Computed values

GW (G₀W₀@r2SCAN) gives Al₅AsBi₂P₂ (I-4m2) a calculated minimum direct band gap of 1.082 eV. TASK gives Br₄CaCs₂I₂Sr (I4/mmm) a calculated minimum direct band gap of 6.323 eV. HISS predicts that calcium metatantalate (C2/m) has a calculated minimum direct band gap of 6.691 eV. HSEsol predicts that ZrSn2S2Se4 (P3m1) has a calculated minimum direct band gap of 1.566 eV. SCAN0 predicts that NaCuHgSnSe4 (I-4) (-2.4% biaxial strain in the (110) plane) has a calculated minimum direct band gap of 1.522 eV. DFT-LDA predicts that hafnium titanate (P2₁/m) (in the unit cell of HfSnO₄) has a calculated minimum direct band gap of 2.870 eV. GGA-PBEsol gives Hf₂O₉Pb₃Zr (P3m1) a calculated minimum direct band gap of 2.982 eV. HSE gives BaI₆Sn₂ (R-3m) a calculated minimum direct band gap of 2.561 eV.